DFT results

r²SCAN gives monoclinic YSbF8 in P21/m (at 300 K) a lattice thermal conductivity κL of 1.4 W m⁻¹ K⁻¹, an isotopically pure lattice thermal conductivity of 1.4 W m⁻¹ K⁻¹, a lattice thermal conductivity at a grain size of 100 nm of 1.3 W m⁻¹ K⁻¹, a lattice component of thermal diffusivity of 0.58 mm²/s, an isochoric heat capacity per unit volume of 2.51 MJ/(m³ K) and an anharmonic phonon linewidth as a percentage of phonon frequency (weighted by heat capacity) of 3.8.
r²SCAN+rVV10 gives trigonal Ga2Mg2Te2S3 in P-3m1 (at 300 K) a phonon thermal conductivity along the a axis of 5.3 W m⁻¹ K⁻¹, a κ_lat (b axis) of 5.3 W m⁻¹ K⁻¹ and a phonon thermal conductivity parallel to c of 0.78 W m⁻¹ K⁻¹.